According to r²SCAN+rVV10, a Si dangling bond backed by two O and one Si near the SiO₂/Si(001) interface (model 2) (0.9 Å into the amorphous SiO2 from interface 1, total charge 0, reaction: Si• + H2 → Si-H + H) (remark: one path at one site in one model; the end is hardly a minimum; the same calculation in HSE06 missed its lab check) has an energy of the final state relative to the neutral dangling bond alone and H2 in the gas of 0.75 eV.